Calculated properties

Crystal  Symmetry  System  Method  Remark  Formation energy [eV atom⁻¹]
orthorhombic In4AlBP2Bi4  C222, no. 21  SL with (m, n) = (2, 2)  PET-OMAD-S (machine-learned potential)  -  0.17
orthorhombic Zn4PtPdY6  Pmmm, no. 47  SL with (m, n) = (1, 1)  GGA-PBEsol  -  -0.60
trigonal Co2TiAsP  P3m1, no. 156  SL with (m, n) = (1, 1)  r²SCAN  -  -0.62
CsK2Au3As2  R-3m  -  LDA  doubtful: it includes the strain energy of another functional's geometry  -0.46